Calculated properties

When CClN [Imm2] is calculated with HSE06+D3, the density ρ is 1.483 g cm⁻³, the mean nearest-neighbour distance is 1.306 Å, the unit-cell edge length a is 3.949 Å, the b-axis length is 6.182 Å, the c lattice constant is 5.639 Å and the average distance from the Cl site to its first coordination shell is 1.606 Å. We ran GW (G₀W₀@HSE06) on MgCdZnSe3 [P63mc] and found that its calculated E$_g$^dir is 2.613 eV and its 50th-percentile optical transition energy is 7.110 eV. When TiGa$_2$ [Cmmm] is calculated with LAK, the density of states within about 0.2 eV of the Fermi energy is 0.373 states/eV per atom. When Hf$_7$NbC$_2$N$_2$ [Pmm2] is calculated with BEEF-vdW, the density of states within about 0.4 eV of the Fermi energy is 0.479 states/eV per atom.